Simulation summary

Calculations on P₂Pd₇SnTe₂ (space group No. 139) with r2SCAN meta-GGA yield an interband imaginary permittivity ε″ at 0.5 eV of 34, an interband imaginary permittivity ε″ at 0.75 eV of 38, an interband imaginary permittivity ε″ at 1 eV of 35, an interband imaginary permittivity ε″ at 1.25 eV of 36, an interband imaginary permittivity ε″ at 1.5 eV of 45 and an interband imaginary permittivity ε″ at 2 eV of 23.
Calculations on InPd₉Ti₂ (space group No. 123) with r2SCAN meta-GGA yield an interband imaginary permittivity ε″ at 3 eV of 22 and an interband imaginary permittivity ε″ at 5 eV of 6.1.
Calculations on Al₄NiSi₂Th (space group No. 123) with r2SCAN meta-GGA yield an interband imaginary permittivity ε″ at 3 eV of 21 and an interband imaginary permittivity ε″ at 5 eV of 9.0.
Calculations on CaSb₃ (space group No. 2) with r2SCAN+rVV10 yield an interband imaginary permittivity ε″ at 3 eV of 19 and an interband imaginary permittivity ε″ at 5 eV of 7.5.
Calculations on Co₂Sc₃Zr (space group No. 26) with r2SCAN meta-GGA yield an interband imaginary permittivity ε″ at 0.5 eV of 67, an interband imaginary permittivity ε″ at 0.75 eV of 40, an interband imaginary permittivity ε″ at 1 eV of 29, an interband imaginary permittivity ε″ at 1.25 eV of 26, an interband imaginary permittivity ε″ at 1.5 eV of 23 and an interband imaginary permittivity ε″ at 2 eV of 20.
Calculations on BaMg2PtSi (space group I4mm) with r2SCAN meta-GGA yield an interband imaginary permittivity ε″ at 0.5 eV of 13, an interband imaginary permittivity ε″ at 0.75 eV of 16, an interband imaginary permittivity ε″ at 1 eV of 16, an interband imaginary permittivity ε″ at 1.25 eV of 17, an interband imaginary permittivity ε″ at 1.5 eV of 23 and an interband imaginary permittivity ε″ at 2 eV of 19.
With r2SCAN+U, we obtain for CuNiO₂ (space group No. 194) an interband imaginary permittivity ε″ at 3 eV of 0.84 and an interband imaginary permittivity ε″ at 5 eV of 6.1.
Calculations on Al₂CoIr (space group No. 123) with r2SCAN meta-GGA yield an interband imaginary permittivity ε″ at 3 eV of 12 and an interband imaginary permittivity ε″ at 5 eV of 7.2.
Calculations on Ge₂InLa (space group No. 105) with r2SCAN meta-GGA yield an interband imaginary permittivity ε″ at 0.5 eV of 54, an interband imaginary permittivity ε″ at 0.75 eV of 46, an interband imaginary permittivity ε″ at 1 eV of 36, an interband imaginary permittivity ε″ at 1.25 eV of 37, an interband imaginary permittivity ε″ at 1.5 eV of 31 and an interband imaginary permittivity ε″ at 2 eV of 24.
Calculations on PPd₁₂Y₄ (space group No. 229) with r2SCAN meta-GGA yield an interband imaginary permittivity ε″ at 0.5 eV of 43, an interband imaginary permittivity ε″ at 0.75 eV of 32, an interband imaginary permittivity ε″ at 1 eV of 34, an interband imaginary permittivity ε″ at 1.25 eV of 18, an interband imaginary permittivity ε″ at 1.5 eV of 22 and an interband imaginary permittivity ε″ at 2 eV of 21.
With r2SCAN meta-GGA, we obtain for Au7Zn3Ga (space group C2/m) an interband imaginary permittivity ε″ at 0.5 eV of 95, an interband imaginary permittivity ε″ at 0.75 eV of 72, an interband imaginary permittivity ε″ at 1 eV of 46, an interband imaginary permittivity ε″ at 1.25 eV of 37, an interband imaginary permittivity ε″ at 1.5 eV of 28 and an interband imaginary permittivity ε″ at 2 eV of 15.
Calculations on CuP₂Pd₈ (space group No. 12) with r2SCAN meta-GGA yield an interband imaginary permittivity ε″ at 0.5 eV of 75, an interband imaginary permittivity ε″ at 0.75 eV of 47, an interband imaginary permittivity ε″ at 1 eV of 35, an interband imaginary permittivity ε″ at 1.25 eV of 27, an interband imaginary permittivity ε″ at 1.5 eV of 24 and an interband imaginary permittivity ε″ at 2 eV of 18.